Computed values

With BLYP, we obtain for Cd₅OS₄ (space group I4̄m2, No. 119) (remark: doubtful: it includes the strain energy of another functional's geometry) a formation energy per atom of -0.85 eV/atom. Calculations on Ti5MoN6 (space group P-62m) with r²SCAN yield a volume per atom of 9.7 Å³/atom.